{"formula": "6-layer stack of BN in Ab Bc Ab Bc Ab Bc stacking", "case": "stacking listed bottom to top, anions in uppercase", "xc": "DFT (LDA)", "remark": "not checked against measurements", "E_VBM − E_vac (top side) [eV]": -5.984, "conduction band edge Ec relative to the vacuum level on the upper side [eV]": -1.804}
{"formula": "4-layer stack of MoSi2N4 in AbBcBbA BcCaCcB CaAbAaC AbBcBbA stacking", "case": "stacking listed bottom to top, anions in uppercase", "xc": "rev-vdW-DF2", "remark": "not checked against measurements", "E_VBM − E_vac (top side) [eV]": -5.156, "conduction band edge Ec relative to the vacuum level on the upper side [eV]": -3.831}
{"formula": "a bilayer of MoSSe (S-Mo-Se from the bottom) in AbA CbC stacking", "case": "sites lettered from the bottom, anions in capitals", "xc": "HSE06 on r²SCAN+rVV10 geometries", "remark": "not checked against measurements", "absolute Γ-point VBM position (referenced to the vacuum above) [eV]": -4.890, "share of the VBM partial charge density in layer 1 from the bottom [%]": 84, "share of the VBM partial charge density in layer 2 from the bottom [%]": 16, "E_CBM at K w.r.t. the vacuum above the top surface [eV]": -3.635, "contribution of layer 1 from the bottom to the conduction band minimum [%]": 0.00, "contribution of layer 2 from the bottom to the conduction band minimum [%]": 100}
{"formula": "an antiparallel bilayer of ZrSe2 on GaSe in AbbA CbA stacking", "case": "sites lettered from the bottom, anions in capitals, strained to a common lattice", "xc": "DFT (LDA)", "remark": "not checked against measurements", "E_VBM − E_vac (top side) [eV]": -5.703, "conduction band edge Ec relative to the vacuum level on the upper side [eV]": -5.472}
{"formula": "2 QL α-In2Se3 film (AcBbA BcCaB from bottom to top, four-coordinate sides face to face)", "case": "with -2% biaxial strain applied, stacking notation starts at the bottom, capitals mark anions", "xc": "r²SCAN+rVV10", "remark": "not checked against measurements; a layer's own planes slip at some shifts, so it may keep its form only by symmetry", "valence band edge relative to the vacuum level above the top surface (at 0.22 of the distance from Γ to M) [eV]": -6.565, "share of the VBM partial charge density in layer 1 from the bottom [%]": 3, "share of the VBM partial charge density in layer 2 from the bottom [%]": 97, "vacuum-aligned CBM at the Gamma point (top-side vacuum reference) [eV]": -5.609, "contribution of layer 1 from the bottom to the conduction band minimum [%]": 49, "contribution of layer 2 from the bottom to the conduction band minimum [%]": 51}
{"formula": "5-layer stack of MoS2 in AbA BcB AbA BaB CbC stacking", "case": "stacking listed bottom to top, anions in uppercase", "xc": "optB86b-vdW", "remark": "not checked against measurements", "E_VBM − E_vac (top side) [eV]": -5.428, "conduction band edge Ec relative to the vacuum level on the upper side [eV]": -4.462}
{"formula": "an NbOI2-type monolayer of NbOBr2", "case": "at -2% biaxial strain, relaxed from a polar start", "xc": "HSE06 on r²SCAN+rVV10 geometries", "remark": "not checked against measurements; it has no polar well", "valence band maximum relative to the vacuum above (at 0.58 of the way from X to S) [eV]": -6.508, "E_CBM at Y w.r.t. the vacuum above the top surface [eV]": -4.677}
{"formula": "5-layer stack of WSe2 in AbA CaC AcA CaC AcA stacking", "case": "stacking listed bottom to top, anions in uppercase", "xc": "rev-vdW-DF2", "remark": "not checked against measurements", "E_VBM − E_vac (top side) [eV]": -5.090, "conduction band edge Ec relative to the vacuum level on the upper side [eV]": -4.058}